DFT results

Within HSE06, LaYSbP (space group R3m, rhombohedral) is found to have an electronic density of states near the Fermi level (within about 0.2 eV) of 0.097 states/eV per atom, a Voigt–Reuss–Hill shear modulus of 43.17 GPa, an E_Hill of 107.4 GPa, a single-crystal elastic constant C11 of 120.4 GPa, a single-crystal elastic constant C12 of 36.90 GPa and a single-crystal elastic constant C13 of 49.63 GPa.
Within r²SCAN, Zr3AlO (space group Cmcm) is found to have an electronic density of states near the Fermi level (within about 0.2 eV) of 0.504 states/eV per atom.
Within r²SCAN+rVV10, AuRh7 (space group Fm-3m) (-1.2% uniaxial strain along [110]) is found to have an electronic density of states near the Fermi level (within about 0.2 eV) of 1.554 states/eV per atom, a strain energy E_s of 2.343 meV per atom and an applied uniaxial stress (σ > 0 for tension) of -4.587 GPa.
Within PBEsol+SOC, Cr3Pt2Pd5 (space group P4/mmm, tetragonal) is found to have an electronic density of states near the Fermi level (within about 0.2 eV) of 1.061 states/eV per atom, a largest atomic spin magnetic moment of 0.538 μ_B and a largest magnitude of the atomic orbital moment μ_L of 0.007 μ_B.
Within LDA (VWN), MgGdPd4In2 (space group R-3m, rhombohedral) is found to have an electronic density of states near the Fermi level (within about 0.2 eV) of 0.390 states/eV per atom, a spin polarization near the Fermi level of -2.62 % and a largest atomic spin magnetic moment of 6.941 μ_B.
TiNb3W3Al (space group R3) (+0.75% uniaxial strain along [11-20]) was studied in HSE06, where its electronic density of states near the Fermi level (within about 0.2 eV) equals 0.392 states/eV per atom, its strain energy E_s equals 0.806 meV per atom and its applied uniaxial stress (σ > 0 for tension) equals 2.077 GPa.
Within PBEsol+D3(BJ), AsS (space group Fm-3m, cubic) is found to have an electronic density of states near the Fermi level (within about 0.2 eV) of 0.620 states/eV per atom and an avg. Fermi velocity v_F of 11.82 10⁵ m/s.
Within SCAN, CrFe2Al (space group F-43m, cubic) is found to have an electronic density of states near the Fermi level (within about 0.2 eV) of 0.840 states/eV per atom, an avg. Fermi velocity v_F of 1.304 10⁵ m/s, a spin polarization near the Fermi level of 65.62 % and a largest atomic spin magnetic moment of 2.618 μ_B.
CaPt2AlSn (space group P4/nmm, tetragonal) was studied in LDA, where its electronic density of states near the Fermi level (within about 0.2 eV) equals 0.582 states/eV per atom.
Within PBEsol, Cu3Ti-type Cu3Sn is found to have an electronic density of states near the Fermi level (within about 0.2 eV) of 0.266 states/eV per atom.
MgY2 (space group I4/mmm, tetragonal) (lattice fixed to that of MgLa2) was studied in mBEEF, where its electronic density of states near the Fermi level (within about 0.2 eV) equals 1.309 states/eV per atom and its avg. Fermi velocity v_F equals 2.051 10⁵ m/s.
Within AM05+SOC, PdNiSi (space group P4/nmm, tetragonal) is found to have an electronic density of states near the Fermi level (within about 0.2 eV) of 0.139 states/eV per atom.